{"compound": "Ca-Pt-Al compound Ca3Pt7Al2", "space_group": "C2/m, No. 12", "system": "V_Ca⁰ defect (20-fold site), calculated in a cell of 36 atoms", "method": "DFT (r2SCAN)", "average nearest-neighbor outward relaxation at the defect site [Å]": -0.039, "maximum host-atom displacement [Å]": 0.349}
{"compound": "TiTaNb2C3", "space_group": "R3m", "system": "neutral Ta-on-Ti antisite, 28-atom cell", "method": "DFT (r2SCAN)", "average nearest-neighbor outward relaxation at the defect site [Å]": 0.010, "maximum host-atom displacement [Å]": 0.025}
{"compound": "AgF2H", "space_group": "R-3m, No. 166", "system": "V_Ag⁰ defect, calculated in a cell of 32 atoms", "method": "DFT (r2SCAN)", "average nearest-neighbor outward relaxation at the defect site [Å]": 0.250, "maximum host-atom displacement [Å]": 0.320}
{"compound": "cobalt nickel germanide CoNi7Ge4", "space_group": "Pm, No. 6", "system": "V_Ge⁰ defect (site 2 of 4), calculated in a cell of 24 atoms", "method": "DFT (r2SCAN)", "average nearest-neighbor outward relaxation at the defect site [Å]": -0.062, "maximum host-atom displacement [Å]": 0.534}
{"compound": "Nb-Pt compound NbPt7", "space_group": "C2/m, No. 12", "system": "Nb_Pt⁰ defect (next to 12 Pt), calculated in a cell of 32 atoms", "method": "DFT (r2SCAN)", "average nearest-neighbor outward relaxation at the defect site [Å]": -0.028, "maximum host-atom displacement [Å]": 0.055}
{"compound": "tantalum chromium boride Ta2CrB6", "space_group": "P6/mmm, No. 191", "system": "V_Cr⁰ defect, calculated in a cell of 36 atoms", "method": "DFT (PBEsol)", "average nearest-neighbor outward relaxation at the defect site [Å]": -0.042, "maximum host-atom displacement [Å]": 0.051}
{"compound": "Mg3Cd3S2Te4", "space_group": "P1, No. 1", "system": "Te_Cd⁰ defect (site 1 of 3), calculated in a cell of 36 atoms", "method": "DFT (r2SCAN)", "average nearest-neighbor outward relaxation at the defect site [Å]": 0.177, "maximum host-atom displacement [Å]": 0.347}
{"compound": "Ca3AuAl3Ge2", "space_group": "P31m", "system": "neutral Al vacancy, 27-atom cell", "method": "DFT (r2SCAN)", "average nearest-neighbor outward relaxation at the defect site [Å]": -0.003, "maximum host-atom displacement [Å]": 0.178}
{"compound": "calcium palladium antimonide Ca2Pd3Sb2", "space_group": "C2/m, No. 12", "system": "V_Sb⁰ defect, calculated in a cell of 28 atoms", "method": "DFT (r2SCAN)", "average nearest-neighbor outward relaxation at the defect site [Å]": -0.052, "maximum host-atom displacement [Å]": 0.364}
{"compound": "tantalum ruthenium boride TaRuB", "space_group": "Pmma, No. 51", "system": "V_Ru⁰ defect (3-fold site), calculated in a cell of 36 atoms", "method": "DFT (r2SCAN)", "average nearest-neighbor outward relaxation at the defect site [Å]": -0.058, "maximum host-atom displacement [Å]": 0.124}
{"compound": "AuAg6In2", "space_group": "C2/m", "system": "neutral Ag-on-In antisite, 36-atom cell", "method": "DFT (r2SCAN)", "average nearest-neighbor outward relaxation at the defect site [Å]": -0.025, "maximum host-atom displacement [Å]": 0.056}
{"compound": "Pd-Cu-In compound Pd4Cu3In2", "space_group": "C2/m, No. 12", "system": "Cu_In⁰ defect, calculated in a cell of 36 atoms", "method": "DFT (r2SCAN)", "average nearest-neighbor outward relaxation at the defect site [Å]": -0.070, "maximum host-atom displacement [Å]": 0.121}